First-principles data

- HgTlAs3O6 (R3): GGA-PBEsol me* 0.90 mₑ
- HfSi (Pnma), on the lattice of TiSi: r²SCAN+rVV10 density of electronic states g(E) within roughly 0.2 eV on either side of the Fermi level 0.179 states/eV per atom
- LiNbO3-type zinc metatitanate: SevenNet-l3i5 (machine-learned potential) formation energy per atom -2.36 eV per atom [experiment: ZnTiO3 (R-3): formation enthalpy = -309.1 kcal/mol, or -2.681 eV/atom (298 K)]
- Hf3C2O (P-3m1): HSE formation energy per atom -1.58 eV per atom